formula; symmetry; case; method; result
Na₃Li₃Sb₂; P3̄m1, #164; -; r²SCAN+rVV10; total magnetic moment per atom 0.00 μ_B/atom
AlOF; Pnma; -; DFT-r2SCAN; total magnetic moment per atom 0.00 μ_B/atom
Zn₁₂Sn₅Si₇N₂₄; P1, #1; Al substitutional on Si (Al_Si); the study of a defect (r²SCAN, against HSE06's band edges, with one trapped carrier's self-interaction removed); ΔHf of the defect at EF = E_VBM + Eg/2 in its most favorable growth limit 0.18 eV
TiTaC; P-1; dilute Cu solute; DFT-r2SCAN; "ΔH_sol(Cu) 2.55 eV; Cu solution enthalpy at saturation 2.73 eV; Cu impurity relaxation volume Ω_rel 7.5 Å³; excess of the dissolution enthalpy at saturation over its element-referenced value 0.18 eV"
Ca₁₅Sc(AsO₃)(SeO₃)₁₅; P1, #1; -; r²SCANh; "density 3.98 g/cm^3; energy above the convex hull of competing phases 19 meV atom⁻¹"
Rb2LiSc5Ta2W6O32; P2; -; DFT-HSE06; "calculated Eg (direct) 4.78 eV; calculated Eg^SOC 4.75 eV; density 6.52 g/cm^3; energy above the convex hull of competing phases 45 meV atom⁻¹"
(103) BiMg₄Se₂I surface; I4̄, #82; -; DFT-r2SCAN; surface energy γ 0.43 J/m^2
(311) LiAuAl surface; F4̄3m, #216; -; DFT-r2SCAN; surface energy γ 0.65 J/m^2
AlSbTeO6; P312; (0001) surface; r²SCAN+D4; ionization energy 6.52 eV
HgCd3TeS3; Cm; -; r²SCAN+rVV10; E_f -0.56 eV per atom
Sr₅La₃Ru₄Ta₄O₂₄; P1, #1; -; DFT-r2SCAN; "density 7.72 g/cm^3; energy above the convex hull of competing phases 74 meV atom⁻¹; cohesive energy Ec 6.49 eV per atom; electronic density of states at the Fermi level N(EF) 0.23 per eV per atom"
Tm₂ZrNi₂; C2/m, #12; -; DFT-r2SCAN; incompressibility 74 GPa